First-principles data

Compound, Space group, System, Method, Remark, Result
tetragonal Ta2Ga3, P4/m, "(100) surface, 22.1 Å film", r2SCAN meta-GGA, -, D(E) averaged from about 0.2 eV below to about 0.2 eV above EF 0.448 states/eV per atom
orthorhombic SrLaSn8, Amm2, -, MACE-MPA-0 (machine-learned potential), -, bulk elastic modulus 43 GPa
trigonal CaInAl2As, P3m1, "(11-20) surface, 8.8 Å film", DFT (PBE), -, average distance from each atom to its closest neighbor 2.731 Å; geometric slab thickness excluding atomic radii 6.843 Å; separation of the closest pair of atoms 2.582 Å
monoclinic ordered Sb2Se0.5Te2.5, Cm, -, PET-OMat-S (machine-learned potential), -, bulk elastic modulus 13 GPa
Ba2PrSbO6, Fm-3m, -, DFT (PBEsol), -, atomic volume 15.6 Å³/atom
β-TaNO, P21/c, "(001) surface, 10.1 Å film", DFT-LDA, -, surface energy per unit area 2.15 J/m^2
tetragonal Cu2NF, P-4m2, "neutral Cu-site vacancy (V_{Cu}), 32-atom cell", PBE+rVV10L, -, D(E) averaged from about 0.4 eV below to about 0.4 eV above EF 0.415 states/eV per atom
orthorhombic TaNb2C3, Immm, "(001) surface, 4.8 Å film", vdW-DF-cx, doubtful: it includes the strain energy of another functional's geometry, surface energy per unit area 3.64 J/m^2
hexagonal HfNi3, P63/mmc, "(0001) surface, 6.4 Å film", SevenNet-0 (machine-learned potential), -, surface energy per unit area 1.76 J/m^2
monoclinic FeTeS, P21/c, -, DFT (PBE), -, formation energy per atom -0.08 eV atom⁻¹
Co3NiSi4, R3, -, DFT (PBE), -, D(E) averaged from about 0.4 eV below to about 0.4 eV above EF 0.345 states/eV per atom
trigonal ordered In0.5Al0.5As, P3m1, "(11-20) surface, 10.4 Å film", HSEsol, -, computed bandgap 1.82 eV